Computed values

H-terminated Si(111) (one H per surface Si) after addition of 0.9 HCl per nm², recoil ejection of SiCl from the surface, SiCl group with 3 Si–Si bonds to the solid and its Si at 2.24 Å below the outermost atom, launched as a whole with 9.623 eV along the outward normal, 1.15 nm² surface cell, T = 0 K, single trajectory | r2SCAN molecular dynamics | spin magnetic moment within the atom-centered spheres of the SiCl at 9.68 fs into the trajectory: 0.00 Bohr magnetons | spin magnetic moment within the atom-centered spheres of the SiCl at 20.16 fs into the trajectory: 0.00 Bohr magnetons | spin magnetic moment within the atom-centered spheres of the SiCl at 33.91 fs into the trajectory: 0.00 Bohr magnetons | spin magnetic moment within the atom-centered spheres of the SiCl at 49.29 fs into the trajectory: 0.17 Bohr magnetons | spin magnetic moment within the atom-centered spheres of the SiCl at 69.09 fs into the trajectory: 0.12 Bohr magnetons | spin magnetic moment within the atom-centered spheres of the SiCl at 93.29 fs into the trajectory: 0.24 Bohr magnetons